DFT results

| crystal | symmetry | theory | volume [Å³/atom] |
|---|---|---|---|
| WZn6 | Fm-3m, No. 225 | PBEsol | 15.6 |